First-principles data

Calculations on Cs3TbF6 [Fm-3m] with HSE06 hybrid DFT yield a highest spin magnetic moment among all atomic sites of 5.875 Bohr magnetons.

With DFT (PBEsol), we obtain for Cd<sub>4</sub>HgMgSe<sub>4</sub>Te<sub>2</sub> [Pmm2] (at p = 6 GPa) a cell volume per atom of 27.0 Å3/atom.

Calculations on AlPS2Se2 [P1] with r2SCAN meta-GGA yield a compression modulus of 24 GPa.

Calculations on BaClS [C2/m] with PET-MAD-S 1.6 (machine-learned potential) yield a cell volume per atom of 29.7 Å3/atom.